First-principles data

AuCd-type MoPt, (010) plane strained biaxially by -2.4%, remaining dimensions unchanged | r2SCAN meta-GGA | D(E) averaged from about 0.2 eV below to about 0.2 eV above EF: 0.668 states/eV per atom | Fermi-surface average of vF: 3.920 10⁵ m/s | elastic strain energy: 42.57 meV/atom | mean in-plane normal stress in the tension-positive convention: -19.81 GPa
Li4CuNBrCl (Imm2) | r2SCAN meta-GGA | unit-cell edge length a: 3.648 Å | lattice constant b: 6.119 Å | unit cell dimension c: 11.74 Å | density: 2.795 g/cm³ | mean NN distance: 2.097 Å | shortest Li nearest-neighbour distance: 1.975 Å